Simulation summary

oxygen interstitial (O_i) in amorphous Ga2O3 (peroxo species when q = 0, r(O–Ga) = 1.92, 2.08 Å and, for the partner atom, r(O′–Ga) = 1.89, 2.10 Å) was studied in DFT-r2SCAN (remark: a learned potential made the glass; not checked against measurements, and a related check on crystals missed; the RPA puts such levels lower in energy; one site in one model; includes a lasting rearrangement of the glass), where its transition level below conduction band (0/-2) equals 1.46 eV.

An O atom (bonded to 1 In and 2 Zn at 1.87 to 2.00 Å) in amorphous In-Zn-O with In:Zn = 1:1 (quenched sample no. 1, free of defects) was studied in HSE06 on r2SCAN geometries (remark: such values missed their lab check; a learned potential made the glass), where its quadrupole coupling C_Q of ¹⁷O equals 4.51 MHz.

Within scalar-relativistic CCSD(T), a free pair of neutral scandium and xenon atoms (head-on approach along the lowest potential curve found, at the stated c.m. energy) (remark: not checked against measurements) is found to have a distance of closest approach (at 1 eV) of 2.598 Å, a distance of closest approach (at 3 eV) of 2.240 Å, a distance of closest approach (at 10 eV) of 1.870 Å, a distance of closest approach (at 30 eV) of 1.537 Å, a distance of closest approach (at 100 eV) of 1.179 Å and a distance of closest approach (at 300 eV) of 0.884 Å.

Within r2SCAN+rVV10, the reaction Ti-O + H2 → Ti-H + H-O of one molecule with one Ti-O bond in TiO2 with an amorphous structure (attack on Ti bonded to 6 O, cleaving one typical 1.92 Å bond to O that links 3 Ti, at 97° and 155° to that bond) (remark: a learned potential made the glass; other bonds change too) is found to have a zero-point correction to the energy of the molecule beside the bond before it reacts (relative to the free gas and the empty glass) of 0.19 eV.

A Cl atom (bonded to Al) of intact adsorbed AlCl3 on Si(100)-p(2×2) (clean, buckled dimers) (at a coverage of 0.85/nm²) was studied in r2SCAN ΔSCF on r2SCAN+rVV10 geometries (remark: not checked against measurements), where its core-level Cl 2p3/2 binding-energy shift (relative to Cl bonded to Al in gaseous AlCl3) equals -1.90 eV, its initial-state part of the Cl 2p3/2 shift (relative to Cl bonded to Al in gaseous AlCl3) equals -0.27 eV and its final-state (screening) part of the Cl 2p3/2 shift (relative to Cl bonded to Al in gaseous AlCl3) equals -1.63 eV.

A C atom (bonded to 4 Si at 1.87 to 1.91 Å; 4.9 Å from the defect's centre; 3.8 Å into the 4H-SiC from the interface at the Si face (0001) of 4H-SiC) at interstitial H (charge -1; 7.1 Å into the 4H-SiC from the interface at the C face (000-1) of 4H-SiC) in a stack of 4H-SiC with a nitrided SiO2 dielectric on its polar faces was studied in PBEsol ΔSCF on HSE06 geometries (remark: atoms' shifts narrowly missed their lab check; one small model of the interface), where its core-level C 1s binding-energy shift (relative to the mean line inside the 4H-SiC without the defect) equals -0.28 eV, its initial-state part of the C 1s shift (relative to the mean line inside the 4H-SiC without the defect) equals -0.29 eV and its final-state (screening) part of the C 1s shift (relative to the mean line inside the 4H-SiC without the defect) equals 0.01 eV.

Within DFT-r2SCAN, an O atom (bonded to 2 In and 1 Zn; 3.29 Å from the defect) at an O vacancy holding one H (charge +1; as H on metal; the missing O was bonded to 1 In, 1 Ga and 1 Zn; nearest metals Ga at 1.8 Å, Zn at 1.9 Å, In at 2.2 Å, Zn at 3.2 Å and Ga at 3.2 Å) in InGaZnO4 (amorphous, quench rate = 270 K/ps) (remark: not checked against measurements; a learned potential made the glass; without the cell's charged background, about 0.2 eV higher per unit of positive charge; with the core hole its sign may differ) is found to have an initial-state O 1s binding-energy shift (relative to its element's mean in the defect-free film) of -0.13 eV and an initial-state O 1s binding-energy shift (relative to the same atom without the defect) of 0.06 eV.

Within LAK on r2SCAN geometries, an O atom (neighbours Ga at 1.83 Å (which has 3 O), Ga at 1.85 Å (4 O), Zn at 2.04 Å (4 O); 3.05 Å from the defect) at an O vacancy holding one H (charge 0; as H on metal; the missing O was bonded to 2 Ga and 1 Zn; nearest metals Ga at 1.8 Å, Ga at 2.0 Å, Zn at 2.4 Å, Ga at 3.6 Å and Ga at 3.7 Å) in amorphous Ga-Zn-O with Ga:Zn = 1:1 (remark: a learned potential made the glass; this form is never the stable one in HSE06) is found to have a net s spin on the atom (in its PAW sphere) of 0.004 electrons and a net p spin on the atom (in its PAW sphere) of 0.051 electrons.

SiClN(CH3)2* → N(CH3)2* + SiCl* on the Si-terminated (10-11) surface of hexagonal MoSi2 was studied in rev-vdW-DF2 (remark: this method missed its lab check; the surface itself rearranges), where its activation barrier from the adsorbed reactant equals 0.47 eV.

Within DFT-r2SCAN, interstitial Mg diffusion in 4H-carborundum (path: the lowest for long-range travel within one plane, charge +2) (remark: not checked against measurements) is found to have a migration barrier of 2.50 eV, a migration volume (positive if pressure raises the barrier) of 4.0 Å³, a slope of the migration barrier with tensile biaxial strain in the (001) plane of 85 meV/%, a slope of the migration barrier with tensile strain under uniaxial stress along [100] (minimum over orientations) of 18 meV/% and a slope of the migration barrier with tensile strain under uniaxial stress along [100] (maximum over orientations) of 62 meV/%.

CCC(ads) on NiSi(111) with Ni/Si termination was studied in RPBE//rev-vdW-DF2 (remark: the same calculation in rev-vdW-DF2 missed its lab check), where its formation energy (against CH4(g) and H2(g)) equals 6.34 eV.

Within CCSD(T)//ωB97X-D3(BJ), the gas-phase dissociative electron attachment e⁻ + 1-C6H12 → CH2CHCH2CH2⁻ + C2H5 (parent molecule: 1-hexene) (remark: not checked against measurements) is found to have a thermochemical threshold energy at 0 K of 3.61 eV.